Simulation summary

tetragonal SrTiO3 [I4/mcm], Zn on Ti's site, charge -1, spin 1/2, about C1 symmetry, nucleus: Zn with 6 O at 2.04 to 2.15 Å, part of the defect, 2.15 Å from the atom with the most spin
functional: PBEsol on HSE06 geometries
remark: this charge is never the stable one; some of the distortion may be the host's own
CQ(⁶⁷Zn): 14.5 MHz
N↑ − N↓ in the atom's Voronoi cell: 0.036 electrons

alpha-Al2O3 [R-3c], Ge on Al's site next to Zn on Al's site, charge -1, spin 1/2, about C3 symmetry, nucleus: Zn with 6 O at 1.93 to 2.22 Å, part of the defect, 2.8 Å from the atom with the most spin
functional: DD-PBE0 on HSE06 geometries
remark: this charge is never the stable one
CQ(⁶⁷Zn): 20.8 MHz
N↑ − N↓ in the atom's Voronoi cell: -0.001 electrons

ZnO, sulfur-on-oxygen substitution next to a sodium-on-zinc substitution (SO–NaZn), charge 0, spin 1/2, about C3v symmetry, nucleus: Zn with 4 O at 1.98 Å, 3.15 Å from the atom with the most spin
functional: DD-PBE0 on HSE06 geometries
remark: this charge is never the stable one
CQ(⁶⁷Zn): 1.81 MHz
N↑ − N↓ in the atom's Voronoi cell: 0.000 electrons

InGaZnO₄ [P2/m, no. 10], tungsten-on-indium substitution next to a lithium-on-zinc substitution (WIn–LiZn), Ga and Zn ordered in rows, charge +1, spin 1/2, on the In site with 6 O at a mean 2.19 Å, about C1 symmetry, nucleus: Zn with 4 O at 1.94 to 2.06 Å, 3.51 Å from the atom with the most spin
functional: PBEsol on HSE06 geometries
remark: sensitive to the k-mesh
CQ(⁶⁷Zn): 10.5 MHz
N↑ − N↓ in the atom's Voronoi cell: 0.002 electrons

AlN, zinc-on-aluminum substitution next to an oxygen-on-nitrogen substitution (ZnAl–ON), charge +1, spin 1/2, about Cs symmetry, nucleus: Zn with 3 N at 1.92 to 2.13 Å and 1 O at 2.15 Å, part of the defect, 2.13 Å from the atom with the most spin
functional: DD-PBE0 on HSE06 geometries
CQ(⁶⁷Zn): -44.9 MHz
N↑ − N↓ in the atom's Voronoi cell: 0.054 electrons